diamond-cubic Ge (space group Fd-3m, no. 227), pair made of a substitutional N atom and a substitutional C atom (N_Ge–C_Ge), net spin 1 μB at charge 0 and 0 μB at charge -1 / HSE (remark: from an extrapolated curve; such barriers missed their lab check, and real ones can be far lower) / classical activation energy for hole capture at charge -1, from the CC diagram: 0.12 eV
clean (0001)-oriented α-Al₂O₃ slab, ligand transfer O* + PCl3 → O-PCl2* + Cl*, which hands Cl to a top Al atom (originally bonded to 3 O), 1.37 nm² cell / RPBE//r²SCAN+rVV10 (remark: not checked against measurements) / minimum ΔE_rxn over the sites sampled (separated reactants → product): -1.03 eV
tetragonal SrTiO3 (space group I4/mcm), Mo on Ti's site, charge -1, spin 3/2, about C4h symmetry, nucleus: Ti with 6 O at 1.88 to 1.99 Å, 3.9 Å from the atom with the most spin, mean of 6 alike / r²SCAN on HSE06 geometries (remark: not checked against measurements; some of the distortion may be the host's own) / ⁴⁷Ti quadrupolar coupling constant: -11.5 MHz
HfO2 (space group Pca21), In on Hf's site, charge -2, spin 1/2, about C1 symmetry, nucleus: O with 2 Hf at 1.97 to 2.06 Å and 1 In at 2.29 Å, 2.29 Å from the atom with the most spin / r²SCAN on HSE06 geometries (remark: this charge is never the stable one; the electron may be partly the host's own) / ¹⁷O quadrupolar coupling constant CQ: 1.68 MHz / N↑ − N↓ in the atom's Voronoi cell: 0.045 electrons
amorphous indium gallium oxide with an atomic In:Ga ratio of 2:1, O atom (bonded to 2 In and 1 Ga; 2.60 Å from the defect) at an O vacancy holding one H (charge -1; as H on metal; the missing O was bonded to 2 In and 1 Ga; nearest metals Ga at 1.6 Å, In at 1.9 Å, In at 2.4 Å, In at 3.1 Å and Ga at 3.1 Å) / LAK on r²SCAN geometries (remark: such values missed their lab check; a learned potential made the glass; metals trap two of the electrons, and in HSE06 such forms are almost never as stable as charge +1; the sign means little, as η is near 1) / electric quadrupole coupling constant C_Q of the O-17 nucleus: -3.80 MHz
the aqueous cleavage of the Ti-O bond of Ti(OH)F2-OTi(OH)3 (a cluster model of TiO2) by HF with H3O⁺, 3 further explicit waters, etchant at 1 mol/L, its parts already together, a path on which the metal first binds the new group / ωB97M-V/SMD//B3LYP-D4 (remark: this method missed its lab check; includes the metal's uptake of water; the metal may hold too few waters; forms with a further bridge, which can be much lower, were left out) / free energy of the product complex with respect to the isolated reactants at 25 °C: -67.4 kJ/mol
aqueous conversion of [Ta(C3H2O4)(C3H3O4)(OH)3]⁻ (distorted octahedral, singlet, ligand bound by 3 carboxyl O, protonated at carboxyl O) to [Ta(C3H2O4)2(OH)2]⁻ (octahedral, singlet, ligand bound by 4 carboxyl O), balanced by liquid water; ligand, in any protonation state: malonate / LC-ωPBE-D3(BJ)/SMD//B3LYP-D4 with no outer waters (remark: not checked against measurements) / Gibbs energy change under standard-state conditions at 25 °C: -19.2 kJ/mol
InAs (space group F-43m, no. 216), in shear on (111) along [11-2], other stresses relaxed / r²SCAN (remark: not checked against measurements) / engineering shear strain at peak shear stress: 35 %
H diffusion along the coherent interface of Rh(111) with Ru(0001), matched at 1:1 surface cells, rotated by 0°, Ru strained by -0.6% and -0.6% / RPBE (remark: the same calculation in r2SCAN missed its lab check; an idealized interface) / Q ∥ [-101] (incl. any defect formation): 0.34 eV / Q ∥ [1-21] (incl. any defect formation): 0.34 eV / activation energy difference relative to bulk diffusion, along the easiest direction: -0.03 eV / activation energy in the easiest direction minus the bulk value, plus the segregation energy: -0.08 eV
the aqueous cleavage of the Zr-O bond of ZrF3-OSi(OH)3 (a cluster model of a silicate of Zr) by HF, 3 further explicit waters, etchant at 1 mol/L, a path on which the metal first binds the new group / r²SCAN-D4/SMD//B3LYP-D4 (remark: this method missed its lab check; the change with temperature is unreliable; the metal has fewer neighbors than in many solids, so may react far more easily than its film; the metal may hold too few waters; ωB97M-V's barriers on metals are below measured ones; forms with a further bridge, which can be much lower, were left out) / log10 of the per-bond transition state theory rate in s⁻¹ at 80 °C in 1 M etchant: 7.6
gaseous BH2(NiPr2), name: (diisopropylamino)borane / binary-encounter-Bethe (BEB) theory on G0W0 levels//ωB97X-D3(BJ) (remark: not checked against measurements) / electron energy at which the ionization cross section peaks: 73 eV
VN (space group P-6m2, no. 187), vanadium-site Zr (Zr_V), rich limits set by the pure elements or spontaneous vacancies, ignoring other compounds / RPBE on r²SCAN geometries (remark: not checked against measurements) / defect formation energy of dissolved Zr, V-rich chemical potentials, bulk Zr reference: 1.12 eV / defect formation energy of dissolved Zr, N-rich chemical potentials, bulk Zr reference: -0.83 eV
TiN (space group Fm-3m, no. 225), interstitial Rh diffusion / r²SCAN (remark: not checked against measurements) / migration energy for three-dimensional diffusion: 0.49 eV / transition-state solution energy of Rh, highest saddle, vs. elemental bulk Rh: 9.92 eV
thermal ALD of Ir on Ir(100) using Ir(acac)(CO)₂ and O₃, doses: 10 Pa for 2 s then 100 Pa for 10 s, with 5 s purges, acac: acetylacetonate / a mean-field microkinetic model on r²SCAN+rVV10//rev-vdW-DF2 (worse than guessing on published processes) (remark: this model missed its lab check; the model has no sink for the precursor's carbon, so any that stays limits growth; no sign that the precursor is stable) / upper bound of the ALD temperature window, 50–400 °C scan: 400 °C
Ru(CH₃C(CH₂)CH₃)Cl(CO)₃ on Al/Ru-terminated RuAl(110) / rev-vdW-DF2 (remark: a ligand is bound by another atom than usual) / longest Ru-C bond length in the adsorbate: 2.28 Å / maximum C–C bond distance in the adsorbate: 1.50 Å / longest C-O bond length in the adsorbate: 1.25 Å / Ru–O bond distance in the adsorbate: 2.26 Å / Ru–Cl bond distance in the adsorbate: 2.62 Å
oxygen vacancy near the a-ZrO₂/a-Al₂O₃ interface, 0.9 Å into the amorphous Al2O3 from interface 1, total charge +2, reaction: H in the O vacancy + H on a nearby anion → the vacancy + H2 / HSE06 + transition-state theory with a kT/h prefactor (remark: one path at one site in one model; an end point may not be fully relaxed; may include a change elsewhere in the stack; not checked against measurements) / log10 kf (kf in s⁻¹, ZPE-corrected) at 125 °C: 4.6 / log10 kf (kf in s⁻¹, ZPE-corrected) at 400 °C: 8.2